the gas-phase insertion RhH(CO)4 + SiH2 → Rh(SiH3)(CO)4 by CCSD(T)//ωB97X-D3(BJ) (remark: the same calculation in ωB97M-V missed its lab check on transition metals' reaction enthalpies) -> ΔH of reaction at 298 K -269.4 kJ/mol
hydroxylated monoclinic HfO2(-111), with 2.3 terminal OH and 2.3 bridging OH per nm², gain peak (mostly the O-H stretch of OH bonded to two Hf) in the infrared difference spectrum (after less before, reacting groups only, field normal to the surface, 20 cm-1 line width) of the step OH* + EtSH → SEt* + H2O, 1.3 nm² cell by r2SCAN+rVV10 (remark: not checked against measurements; the product may have lower forms) -> increase in infrared intensity per cell (equivalent single line of the same height) 11 km/mol
the reaction HCO* → CO* + H* on Si-terminated NiSi2(111) by optB88-vdW//rev-vdW-DF2 (remark: the same calculation in rev-vdW-DF2 missed its lab check) -> activation energy from the adsorbed reactant 0.89 eV
NH2/NH-terminated amorphous Si3N4 (4.3 NH2/nm², 4.3 NH/nm²), tris(cyclopentadienyl)lanthanum adsorbed, 1.16 nm² cell by transition-state theory on HSE06-D3(BJ)//r2SCAN+rVV10 (remark: not checked against measurements; one patch of a glass that a learned potential made; the slab has a lower form) -> Arrhenius activation energy for molecular desorption (250 °C) 1.62 eV, common logarithm of k_des in s⁻¹ for the molecularly adsorbed species leaving intact at 150 °C -0.5, common logarithm of k_des in s⁻¹ for the molecularly adsorbed species leaving intact at 250 °C 3.2, common logarithm of k_des in s⁻¹ for the molecularly adsorbed species leaving intact at 350 °C 5.7, common logarithm of k_des in s⁻¹ for the molecularly adsorbed species leaving intact at 450 °C 7.5